{"formula": "Ti2Rh5Ir", "sg": "Pbam", "xc": "r²SCAN", "magnitude of C_Q(Ir) [MHz]": 139, "highest-frequency Ir NQR line [MHz]": 69.9}
{"formula": "PbSb2Te4", "sg": "R-3m", "case": "electrons", "xc": "r2SCAN+SOC", "remark": "The undoped crystal's own electrons and holes change the coefficient by 10 μV/K or more up to 10¹⁸ per cm³ at 300 K, up to 10¹⁹ at 600 K and up to 10²⁰ at 900 K, and the second set's often at heavier doping and lower temperature too. Those values, of which some even have their sign reversed, hang on the gap, and on giving electrons and holes the same relaxation time. r2SCAN can close a real gap. HSE06 gives these bands a gap of 0.12 eV", "Seebeck coefficient at 900 K and a carrier concentration of 1e+18 cm⁻³ [μV K⁻¹]": 6}
{"formula": "lutetium niobium oxide LuNbO4", "sg": "C2/m", "case": "T/K = 600", "xc": "r²SCAN", "percentage of the inverse lifetime of heat-carrying phonons due to four-phonon collisions": 21, "coherences' conductivity κ_C as a percentage of total lattice thermal conductivity": 23}
{"formula": "Pm-3m TmMg(110) on P-3m1 BaMg2Bi2(0001)", "xc": "r2SCAN+rVV10 with HSE06 band edges", "remark": "this method failed a lab check: a barrier's change between two metals on one substrate; 4f levels left out", "n-type Schottky barrier [eV]": 0.14, "p-type Schottky barrier [eV]": 0.35}